- Ga4 Mn5 Zn1 [P4/mmm, no. 123], (101)-oriented surface, 7.9-Å-thick slab: PET-OMat-S (machine-learned potential) γ<sub>surf</sub> 1.56 J/m^2